DFT results

According to HSE06@PBE, the lutetium gallium aluminum oxide LuGa2AlO6 [Cm] has a computed band gap of 4.42 eV.
According to HSE06@PBE, LuHfNO2 [Pmma] has a computed band gap of 2.13 eV.
At the HSE06@PBE level, InP [R-3m] shows a computed band gap of 1.15 eV. As measured, InP (cubic (-43m), F-43m) has a band gap of 1.35 eV.
At the PBE+D3(BJ) level, beta-CuCl shows a computed band gap of 1.07 eV. When CuCl (γ, F-43m) is measured, the band gap is 3.39 eV.
According to rev-vdW-DF2, PbZnSSe [Amm2] has a computed band gap of 0.00 eV.
At the DFT (LDA) level, the tantalum niobium nitride TaNb2N3 [C2/m] (at 15 GPa) shows a computed band gap of 0.00 eV.
At the PBE0@PBE level, the zirconium tungsten oxide ZrWO5 [I4mm] (at 10 GPa) shows a computed band gap of 4.24 eV.
According to DFT-r2SCAN, Pb7SSe3Te3 [Cm] has a computed band gap of 0.80 eV.